Calculated properties

* SrCuScTe2Se in Cmcm: DFT-r2SCAN mass density 5.65 g/cm^3, ΔE vs. competing phases 18 meV/atom, energy of cohesion 4.22 eV/atom
* orthorhombic Be3O4Zn in Pmn21: DFT-r2SCAN calculated direct band gap 5.15 eV